Crystal & Symmetry & System & Theory & Remark & Formation enthalpy [eV] \\
\hline
HfSn$_2$S$_6$ & P$\bar{3}$m1 & neutral Li$_\text{i}$ defect, 36-atom host supercell, chemical potentials taken from the elemental phases & HSE06+D3(BJ) & doubtful: it includes the strain energy of another functional's geometry & -1.73 \\
ordered Ga$_{0.4}$Al$_{0.6}$N & R3m & neutral V$_\text{N}$ defect (site 1 of 5), 40-atom host supercell, chemical potentials taken from the elemental phases & DFT-r2SCAN & - & 4.21 \\